Computed values

1. MnRuCl<sub>6</sub> (manganese ruthenium chloride) (space group C2/m, No. 12): r2SCAN+rVV10 avg. NN distance at the Cl site (2 neighbors) 2.420 Å
2. niobium oxide dichloride (space group C2/m, No. 12): HSE06+D3 avg. NN distance at the Cl site (2 neighbors) 2.470 Å